Simulation summary

| Compound | Symmetry | System | Method | Remark | Result |
|---|---|---|---|---|---|
| an O vacancy near the interface of SiO2 on Si3N4 | - | 5.2 Å into the amorphous SiO2 from interface 2, at a site bonded to 2 Si | HSE | one site in one model; not converged with the cell's size; this method missed its lab check | effective correlation energy U_eff at charge state +1 -1.41 eV |
| bare (-111) surface of monoclinic ZrO2 | - | C atom (in C2H3O2; bonded to 2 O and C) of reacted acetic acid (split into C2H3O2 (on Zr) and H (on O)), at a coverage of 0.75/nm² | r²SCAN ΔSCF on r²SCAN+rVV10 geometries | its lab check passed, but had no case like this; other products may be lower; less sure, as electrons probably drifted into a level that the hole pulls down | C 1s core ionization energy (relative to the vacuum level of the surface with no adsorbate, calibrated using one experimental peak) 293.91 eV |
| the gas-phase dissociative electron attachment e⁻ + SnF → Sn⁻ + F | - | - | r²SCAN-D4//ωB97X-D3(BJ) | not checked against measurements | thermochemical threshold at 0 K 3.62 eV |
| cubic aluminum | Fm-3m | freestanding 0.42 nm thick membrane with (110) surface orientation, made, number of atomic layers: 3, T: 300 K, transport axis: [1-10] | r²SCAN | not checked against measurements | ballistic conductance divided by width (Gb/W) 9.03 G₀/nm; specific ballistic conductance Gb/A 1.65 ×10¹⁵ S/m²; ballistic conductance per unit area normalised by its bulk value 1.20; conductivity relative to bulk at the same constant relaxation time 1.04 |
| a free-standing (011) film of 8 cation layers cut from polar orthorhombic (Pca21) Hf0.5Zr0.5O2 | - | polar axis c, Hf and Zr in alternate planes, 1×2 cell, with 3 × (F⁻ added on the positive face and O replaced by F on the negative face) per 75 Å² cell | r²SCAN+rVV10 | not checked against measurements | mean bond length of F bound to 1 cation (at the polarization's negative face) 1.92 Å; mean Bader charge of F bound to 1 cation (at the polarization's negative face) -0.70 e; ⟨M–F⟩ bond length of 2-coordinated F at the negative polar (P⁻) termination 2.19 angstrom; average partial charge (Bader) of F with cation coordination number 2 at the negative polar surface -0.77 e; ⟨M–O⟩ bond length of 2-coordinated O at the negative polar (P⁻) termination 2.02 angstrom; average partial charge (Bader) of O with cation coordination number 2 at the negative polar surface -1.31 e |
| reaction In(OH)2(H2O)-PH2 + CH3COOH (aq, In-P cleavage, InP cluster model) | - | pathway other than the lowest located, new ligand first coordinates at the metal center, 3 additional waters treated explicitly, 1 molar etchant | PBE0-D3(BJ)/SMD//B3LYP-D4 | this method missed its lab check; the metal has fewer neighbors than in many solids, so may react far more easily than its film; the metal may hold too few waters; ωB97M-V's barriers on metals are below measured ones | effective activation Gibbs energy at 25 °C (maximum rise above the lowest preceding minimum, reactants included) 93.8 kJ mol⁻¹ |
| gas-phase dissociative electron attachment e⁻ + GeCl2(OtBu) → GeCl2 + OtBu⁻ | - | - | B2GP-PLYP-D3(BJ)//ωB97X-D3(BJ) | not checked against measurements | thermochemical threshold at 0 K 0.06 eV |
| aqueous cleavage of the Si-O bond of Si(OH)3-OH by HF with HCl | - | reactants plus 3 explicit H2O, preformed etchant complex conc. 1 M, associative mechanism | r²SCAN-D4/SMD//B3LYP-D4 | this method missed its lab check | effective activation Gibbs energy at 25 °C (maximum rise above the lowest preceding minimum, reactants included) 52.6 kJ mol⁻¹; log10 k (Eyring, per bond, k in s⁻¹, 25 °C, 1 M preassociated etchant) 3.6 |
| clean Cu(111) | - | O atom (bonded to 3 Cu of the surface) of reacted N2O (split into N2 (on Cu) and O (on Cu)), at a coverage of 1.14/nm² | r²SCAN ΔSCF on r²SCAN+rVV10 geometries | not checked against measurements; other products may be lower | O 1s BE shift (after adding the work function of the surface without adsorbates, reference: O attached to N in N2O vapor) -8.24 eV; initial-state term of ΔEB(O 1s) relative to O attached to N in N2O gas, after adding the work function Φ of the adsorbate-free surface -2.61 eV; final-state term of ΔBE(O 1s) vs. O bonded to N in gas-phase N2O, after adding the work function Φ of the adsorbate-free surface -5.63 eV |
| clean Mo(110) | - | F atom (in CF; bonded to C) of reacted CF2 (split into CF (on Mo) and F (on Mo)), at a coverage of 0.89/nm² | RPBE ΔSCF on r²SCAN+rVV10 geometries | its lab check passed, but had no case like this; other products may be lower | F 1s binding energy (referenced to the Fermi level, calibrated to one measured line) 685.21 eV |
| O vacancy in the vicinity of the a-InGa3Zn2O8/a-HfO2 interface | - | 2.5 Å deep in a-InGa3Zn2O8, measured from interface 1 | TASK | one site in one model; shallow levels aren't counted; includes a wider rearrangement of the stack; a lower structure may be missing | equilibrium trap charge state with EF at Ev of a-InGa3Zn2O8 2 e; thermodynamically stable charge state for EF at the a-InGa3Zn2O8 CBM 0.00 e |
| gaseous ZnCl2 | - | name: zinc dichloride | binary-encounter-Bethe (BEB) theory on Hartree-Fock orbitals with an ωB97M-V threshold | not checked against measurements | maximum total ionisation cross section by electron impact 8.82 Å²; electron kinetic energy at the ionisation cross-section peak (E_peak) 74 eV |